With r2SCAN, we obtain for CuCr₄TiSe₈ (F4̄3m) a Cu–Se nearest-neighbor distance of 2.43 angstrom, a Ti–Se nearest-neighbor distance of 2.45 angstrom and a Cr–Se nearest-neighbor distance of 2.52 angstrom.
Calculations on HfTiIr₂Sb₂ (Pm) with r2SCAN yield an Ir–Sb nearest-neighbor distance of 2.64 angstrom, a Ti–Ir nearest-neighbor distance of 2.64 angstrom and a Hf–Ir nearest-neighbor distance of 2.71 angstrom.
Calculations on Pb₄FeSb₃O₁₃ (R3m) with r²SCAN+U yield a Sb–O nearest-neighbor distance of 1.95 angstrom, a Fe–O nearest-neighbor distance of 2.03 angstrom and a Pb–O nearest-neighbor distance of 2.27 angstrom.
With r2SCAN, we obtain for Rb₅LaMo₄O₁₆ (P2/m) a Mo–O nearest-neighbor distance of 1.73 angstrom, a La–O nearest-neighbor distance of 2.42 angstrom and a Rb–O nearest-neighbor distance of 2.73 angstrom.
Calculations on CrPd₆Bi (P4/mmm) with r2SCAN yield a Cr–Pd nearest-neighbor distance of 2.75 angstrom, a shortest Pd–Pd distance of 2.75 angstrom and a Pd–Bi nearest-neighbor distance of 2.84 angstrom.
With r2SCAN, we obtain for Sc₆GaP₂ (Immm) a Sc–P nearest-neighbor distance of 2.55 angstrom, a Ga–P nearest-neighbor distance of 2.72 angstrom and a Sc–Ga nearest-neighbor distance of 2.90 angstrom.
With r²SCAN+rVV10, we obtain for CsPuSe₂ (R3̄m) a Pu–Se nearest-neighbor distance of 2.95 angstrom and a Cs–Se nearest-neighbor distance of 3.60 angstrom.
Calculations on Ca₂La₃Ir₂ (C2/m) with r2SCAN yield a La–Ir nearest-neighbor distance of 2.88 angstrom and a Ca–Ir nearest-neighbor distance of 3.02 angstrom.
With r²SCAN+rVV10, we obtain for CdAl₂I₈ (C2/m) an Al–I nearest-neighbor distance of 2.50 angstrom and a Cd–I nearest-neighbor distance of 2.97 angstrom.
With r²SCAN+rVV10, we obtain for Cs₈HBr₄Cl₃ (R3̄m) a Cs–H nearest-neighbor distance of 3.37 angstrom, a Cs–Cl nearest-neighbor distance of 3.45 angstrom and a Cs–Br nearest-neighbor distance of 3.57 angstrom.
Calculations on Ag2CuCl6 (P21/c) with r²SCAN+U+rVV10 yield a Cu–Cl nearest-neighbor distance of 2.27 angstrom and an Ag–Cl nearest-neighbor distance of 2.41 angstrom.
With r2SCAN, we obtain for Ti₆MnFe₅ (Immm) a Ti–Fe nearest-neighbor distance of 2.54 angstrom and a Ti–Mn nearest-neighbor distance of 2.54 angstrom.